We ran DFT-PBEsol on monoclinic AlGaN₃Y in Cm (sheared by +1.5% between the [001] and [100] axes) and found that its average nearest-neighbour interatomic distance is 1.965 Å, its distance from aluminum to the closest atom in its first coordination shell is 1.886 Å and its first-shell Al bond distance (max.) is 1.938 Å.
We ran DFT-r2SCAN on tetragonal BInP₂ in P-4m2 ((001)-plane biaxial strain: +4.5%, cell clamped out of plane) and found that its average nearest-neighbour interatomic distance is 2.292 Å, its distance from indium to the closest atom in its first coordination shell is 2.511 Å and its first-shell In bond distance (max.) is 2.538 Å.
We ran rVV10 on WSnS4 in P3m1 (on the lattice of WSnSe4) and found that its average nearest-neighbour interatomic distance is 2.572 Å and its mean distance d_avg of the 3 nearest atoms from the S site is 2.572 Å.
We ran DFT-PBEsol on rutile TiO2 in P42/mnm (+2.25% shear strain between [100] and [001]) and found that its average nearest-neighbour interatomic distance is 1.936 Å, its distance from titanium to the closest atom in its first coordination shell is 1.936 Å and its first-shell Ti bond distance (max.) is 1.978 Å.
We ran DFT-PBEsol on tetragonal rubidium tetrachloroplatinate(II) in P4/mmm (fixed Cs₂PtCl₄ cell) and found that its average nearest-neighbour interatomic distance is 2.640 Å and its mean distance d_avg of the 8 nearest atoms from the Rb site is 3.492 Å.
We ran DFT-PBEsol on TaP in I41md (on the lattice of TaAs) and found that its average nearest-neighbour interatomic distance is 2.590 Å and its mean distance d_avg of the 6 nearest atoms from the P site is 2.603 Å.
We ran DFT-PBE on rhombohedral ordered CoGe₀.₂₅Si₀.₇₅ in R3 (uniaxial [1-100] strain of +2%, laterally clamped) and found that its average nearest-neighbour interatomic distance is 2.342 Å, its distance from silicon to the closest atom in its first coordination shell is 2.329 Å and its first-shell Si bond distance (max.) is 2.840 Å.
When rhombohedral caesium dichloroiodide in R-3m (sheared by +1.5% between the [0001] and [1-100] axes) is calculated with DFT-PBEsol, the average nearest-neighbour interatomic distance is 2.808 Å, the distance from chlorine to the closest atom in its first coordination shell is 2.540 Å and the first-shell Cl bond distance (max.) is 2.540 Å.
We ran DFT-PBEsol on CrFeB8 in P2/m (+3% uniaxial strain along [100], other dimensions held) and found that its average nearest-neighbour interatomic distance is 1.779 Å, its distance from chromium to the closest atom in its first coordination shell is 2.036 Å and its first-shell Cr bond distance (max.) is 2.268 Å.
When Mg2ZrO4 in Imma (+3% uniaxial strain along [010], other dimensions held) is calculated with DFT-PBEsol, the average nearest-neighbour interatomic distance is 2.058 Å, the distance from oxygen to the closest atom in its first coordination shell is 2.032 Å and the first-shell O bond distance (max.) is 2.149 Å.
When rhombohedral O₆Pb₂SnTi in R3m (fixed Pb₂ZrSnO₆ cell) is calculated with DFT-PBE, the average nearest-neighbour interatomic distance is 2.075 Å and the mean distance d_avg of the 6 nearest atoms from the Ti site is 2.061 Å.
We ran PBE+D3(BJ) on tetragonal gold monoiodide in P4₂/ncm ((001)-plane biaxial strain: +4.5%, cell clamped out of plane) and found that its average nearest-neighbour interatomic distance is 2.623 Å, its distance from gold to the closest atom in its first coordination shell is 2.623 Å and its first-shell Au bond distance (max.) is 2.623 Å.
We ran DFT (LDA) on RuAgO3 in Fd-3m (+1.5% uniaxial strain along [111], other dimensions held) and found that its average nearest-neighbour interatomic distance is 2.017 Å, its distance from ruthenium to the closest atom in its first coordination shell is 1.901 Å and its first-shell Ru bond distance (max.) is 1.916 Å.
We ran DFT-PBEsol on trigonal Al₃As₂P in P3m1 ((0001)-plane biaxial strain: +1%, cell clamped out of plane) and found that its average nearest-neighbour interatomic distance is 2.427 Å, its distance from phosphorus to the closest atom in its first coordination shell is 2.380 Å and its first-shell P bond distance (max.) is 2.426 Å.
When orthorhombic Mo₃ReS₈ in Imm2 (sheared by +3.6% between the [001] and [010] axes) is calculated with PBE+D3(BJ), the average nearest-neighbour interatomic distance is 2.391 Å, the distance from molybdenum to the closest atom in its first coordination shell is 2.396 Å and the first-shell Mo bond distance (max.) is 2.441 Å.
We ran DFT-PBE on a 2D sheet of boron antimonide (strained +3.6% along both in-plane axes) and found that its average nearest-neighbour interatomic distance is 2.231 Å, its vertical distance between the top and bottom atoms is 0.000 Å, its distance from boron to the closest atom in its first coordination shell is 2.231 Å and its first-shell B bond distance (max.) is 2.231 Å.